PBE predicts that Al5Cu2Ni3 (P4/mmm) (uniaxial strain ∥ [110]: +3%, transverse dimensions constant) (remark: doubtful: the k-mesh, or the interpolation on it, may be too coarse) has a mean density of states in a window of roughly ±0.2 eV centred on E_F of 0.279 states/eV per atom.
r2SCAN gives AlCe3 (P63/mmc) a mean density of states in a window of roughly ±0.2 eV centred on E_F of 2.057 states/eV per atom, a spin polarisation near the Fermi level of 43.13 % and a max. atomic spin moment m_s of 0.772 μ_B.